{"formula": "Sr₂ZrTaO₆", "sg": "#225", "xc": "SevenNet-l3i5 (machine-learned potential)", "Hill-averaged shear modulus GH [GPa]": 58.75, "E_VRH [GPa]": 156.7, "second-order elastic constant C11 [GPa]": 300.3, "second-order elastic constant C12 [GPa]": 85.75, "second-order elastic constant C44 [GPa]": 38.33, "Voigt-Reuss-Hill Poisson ratio ν_VRH": 0.334}
{"formula": "Mg₃WPd₁₂", "sg": "#123", "case": "at 12 gigapascals", "xc": "EAM (force field)", "mean atomic volume [Å³ per atom]": 14.9}
{"formula": "Cu₂ZnSnSe₂Te₂", "sg": "#1", "case": "P1 chemical order, 50% hetero-pairs", "xc": "DFT-r2SCAN", "density of states within about 0.4 eV of the Fermi energy [states/eV per atom]": 0.305}
{"formula": "Tl₂Ni₃Se₄", "sg": "#69", "xc": "BEEF-vdW", "lowest zone-centre optic mode frequency (negative when imaginary) [cm-1]": 25.21}
{"formula": "Pb2SnI6", "sg": "R-3m", "xc": "r2SCAN+rVV10", "conduction-band effective mass [m_e]": 0.38}
{"formula": "Lu₃BiO₆", "sg": "#148", "xc": "SevenNet-0 (machine-learned potential)", "Hill-averaged shear modulus GH [GPa]": 52.27, "E_VRH [GPa]": 139.3, "second-order elastic constant C11 [GPa]": 211.4, "second-order elastic constant C12 [GPa]": 94.59, "second-order elastic constant C13 [GPa]": 110.3, "second-order elastic constant C33 [GPa]": 196.7}
{"formula": "SrCuMnGe₂", "sg": "#119", "case": "+2% axial strain in the [001] direction", "xc": "DFT (LDA)", "strain energy [meV atom⁻¹]": 1.666, "applied uniaxial stress (σ > 0 for tension) [GPa]": 1.341}
{"formula": "Y6MoO12", "sg": "R-3", "xc": "DFT-r2SCAN", "calculated energy gap [eV]": 2.63}